Simulation summary

- AlMoRu2 in No. 225: PET-OMat-S (machine-learned potential) lowest optical phonon at the zone centre (negative if imaginary) 171.6 cm⁻¹
- N3Nb2Zr2 in No. 139: LDA (VWN) density of states within about 0.2 eV of the Fermi level 0.479 states/eV per atom
- HfO2 in P42/nmc, +3% biaxial strain in the (001) plane: DFT-PBEsol (remark: without LO-TO splitting) highest zone-center phonon 645 cm⁻¹; vs observed: unstrained HfO2 (monoclinic, P21/c): highest zone-centre phonon = 774 cm⁻¹ (highest Raman-active mode, Raman spectroscopy)
- KLaO6Ti2 in No. 225, fixed KLaHf2O6 cell: DFT (r2SCAN) shear modulus (Hill average) 71.36 GPa, Young's modulus (Hill average) 169.9 GPa, elastic constant C11 161.4 GPa, elastic constant C12 56.34 GPa, elastic constant C44 87.61 GPa
- N5Sc3Y2 in No. 12: DFT (r2SCAN) calculated band gap 0.5 eV
- Co2Zr in No. 227: SevenNet-0 (machine-learned potential) bulk modulus 167 GPa; vs observed: bulk modulus = 153 GPa
- PdSbSc in No. 216, fixed ScNiSb cell: DFT-PBE elastic constant C44 69.98 GPa, Poisson's ratio (Hill average) 0.344, longitudinal speed of sound in a polycrystal 5.667 km/s, transverse speed of sound in a polycrystal 2.765 km/s, elastic Debye temperature 346.6 K
- TlVO3 in R3m: PET-OMat-S (machine-learned potential) volume 14 Å³ per atom
- CdHg2ZnS4 in Amm2, +1.5% biaxial strain in the (100) plane: DFT-PBEsol longest distance from S to its first shell of neighbours 2.572 Å, strain normal to the (100) plane -1.478 %
- FeGe2Li2O6 in No. 43: PBE+U largest spin moment on one atom 3.720 μB
- magnesium telluride in No. 216: DFT-PBE calculated band gap 2.3 eV; vs observed: band gap = 3.4 eV (zincblende, direct, low temperature)
- In4P2AsN in R3m: SevenNet-l3i5 (machine-learned potential) elastic constant C44 25.26 GPa, Poisson's ratio (Hill average) 0.303, Vickers hardness (empirical estimate) 4.157 GPa, longitudinal speed of sound in a polycrystal 4.318 km/s, transverse speed of sound in a polycrystal 2.295 km/s, elastic Debye temperature 263.9 K